Ga3AlP4 [P3m1], neutral Ga vacancy (site 6 of 6), 48-atom cell by vdW-DF2 (remark: doubtful) => net spin magnetization integrated over the cell 0.988 μB
Y2CI2 [P-3m1], neutral Y vacancy, 45-atom cell by MGGAC => net spin magnetization integrated over the cell 2.985 μB
Sr4TiCoO8 [Cmmm], neutral Sr vacancy (site 2 of 2), supercell of 28 atoms by r²SCAN => net spin magnetization integrated over the cell 4 μB, maximum atom-resolved spin moment 1.283 μB
A-site-ordered perovskite YMn3Al4O12, Pb on the Mn site, 1 in every 6 substituted by WC (remark: not the ground state; doubtful) => net spin magnetization integrated over the cell 19 μB
wolframite-type InVO4 [P2/c], Sc substituting for V, 1 in 4 by GGA-PBEsol => net spin magnetization integrated over the cell 2 μB, maximum atom-resolved spin moment 0.464 μB
Ba2LaRuO6 [R-3], Se on the O site, 1 in every 18 substituted by r²SCAN (remark: not the ground state) => net spin magnetization integrated over the cell 9 μB, maximum atom-resolved spin moment 1.802 μB
Ni2Mo3O8 [P63mc], neutral O vacancy (next to 3 Mo), supercell of 26 atoms by GGA-PBEsol => net spin magnetization integrated over the cell 8 μB, maximum atom-resolved spin moment 1.493 μB
Ga2Al5N7 [R3m], C on the N site (site 1 of 7), doped with 4.76% carbon by MGGAC (remark: doubtful: the moment doesn't fit the electron count, so bands are partly filled on this k-mesh) => net spin magnetization integrated over the cell 1.202 μB, maximum atom-resolved spin moment 0.303 μB
BiO2 [P-1], Pd on the Bi site (6-fold site), 1 in every 12 substituted by GGA-PBEsol => net spin magnetization integrated over the cell 1 μB, maximum atom-resolved spin moment 0.191 μB
ZrSn3S8 [P3m1], As on the S site (site 4 of 8), 1 in every 24 substituted by rVV10 => net spin magnetization integrated over the cell 0.948 μB, maximum atom-resolved spin moment 0.265 μB
CuPbF6 [P-1], Ga on the Cu site, 1 in every 4 substituted by GGA-PBEsol => net spin magnetization integrated over the cell 2.074 μB, maximum atom-resolved spin moment 0.669 μB
TiO2-II [Pbcn], Co on the Ti site, doped with 25% cobalt by WC => net spin magnetization integrated over the cell 1 μB, maximum atom-resolved spin moment 0.642 μB
langasite-type Sr3Fe3Si2NbO14, Ge on the Si site, 1 in every 6 substituted by GGA-PBEsol (remark: not the ground state) => net spin magnetization integrated over the cell 45 μB, maximum atom-resolved spin moment 3.715 μB
SrRu2O6 [P-31m], Re on the Ru site, 1 in every 6 substituted by r²SCAN => net spin magnetization integrated over the cell 1 μB, maximum atom-resolved spin moment 1.546 μB
AgCuFe2O4 [P-6m2], neutral Cu-on-Fe antisite, supercell of 32 atoms by r²SCAN (remark: doubtful) => net spin magnetization integrated over the cell 33 μB, maximum atom-resolved spin moment 4.050 μB
In6GaAlN8 [Cm], neutral N vacancy (site 4 of 8), 32-atom cell by r²SCAN (remark: doubtful) => net spin magnetization integrated over the cell 0.338 μB, maximum atom-resolved spin moment 0.021 μB
MgSnN2 [I-42d], Ga on the Sn site, 1 in every 8 substituted by v2-sregTM (remark: doubtful) => net spin magnetization integrated over the cell 0.407 μB, maximum atom-resolved spin moment 0.059 μB
CsK2PdF5 [P4/mbm], neutral F vacancy (6-fold site), supercell of 36 atoms by GGA-PBEsol => net spin magnetization integrated over the cell 1 μB, maximum atom-resolved spin moment 0.545 μB
Rb3IrO4 [I4/mmm], Cl on the O site, doped with 25% chlorine by LDA => net spin magnetization integrated over the cell 1 μB, maximum atom-resolved spin moment 0.512 μB
Na2TlFeO4 [P2/m], neutral O vacancy (6-fold site), supercell of 32 atoms by r²SCAN => net spin magnetization integrated over the cell 0.000 μB, maximum atom-resolved spin moment 3.984 μB
cubic CaSiO3 perovskite, Nb on the Ca site, 1 in every 8 substituted by mBEEF => net spin magnetization integrated over the cell 2.926 μB, maximum atom-resolved spin moment 2.252 μB
Sr8AuAs5 [I-4], neutral Au-on-As antisite (site 1 of 2), supercell of 28 atoms by GGA-PBEsol (remark: doubtful: the moment doesn't fit the electron count, so bands are partly filled on this k-mesh) => net spin magnetization integrated over the cell 0.789 μB, maximum atom-resolved spin moment 0.051 μB
LaNiO2 [P4/mmm], Ga on the Ni site, 1 in every 8 substituted by HSE03 => net spin magnetization integrated over the cell 1.769 μB, maximum atom-resolved spin moment 1.379 μB
SnGeSi2O8 [P-4], neutral Si vacancy, 48-atom cell by TASK => net spin magnetization integrated over the cell 3.999 μB, maximum atom-resolved spin moment 0.931 μB
Zr3GeO8 [I-42m], Ag substituting for Zr (8-fold site), 1 in 6 by optB88-vdW => net spin magnetization integrated over the cell 1 μB, maximum atom-resolved spin moment 0.225 μB
NiZnGeO4 [Cmcm], F substituting for O (3-fold site), 12.5% F by r2SCAN+SOC (remark: not the ground state) => net spin magnetization integrated over the cell 3.011 μB, maximum atom-resolved spin moment 1.686 μB, maximum absolute site-resolved orbital moment m_orb 0.084 μB
NaSnF2Cl [P21/m], neutral Cl vacancy, supercell of 30 atoms by GGA-PBEsol => net spin magnetization integrated over the cell 1 μB, maximum atom-resolved spin moment 0.100 μB
Ag3NO3Se [R3c], Bi substituting for Se, 1 in 4 by BLYP (remark: doubtful) => net spin magnetization integrated over the cell 0.075 μB, maximum atom-resolved spin moment 0.009 μB
MgIn2HfO6 [R3], neutral Mg vacancy, supercell of 40 atoms by optB86b-vdW => net spin magnetization integrated over the cell 2 μB, maximum atom-resolved spin moment 0.279 μB
Cd6SSe3Te2 [Pm], Sb on the Te site (site 1 of 2), 1 in every 8 substituted by BEEF-vdW (remark: doubtful) => net spin magnetization integrated over the cell 0.026 μB, maximum atom-resolved spin moment 0.002 μB
CsScCdBr6 [P312], neutral Br vacancy, supercell of 27 atoms by GGA-PBEsol (remark: doubtful: the moment doesn't fit the electron count, so bands are partly filled on this k-mesh) => net spin magnetization integrated over the cell 0.750 μB, maximum atom-resolved spin moment 0.182 μB
SrCa3O4 [Pm-3m], K on the Sr site, 1 in every 4 substituted by r²SCAN => net spin magnetization integrated over the cell 1 μB, maximum atom-resolved spin moment 0.150 μB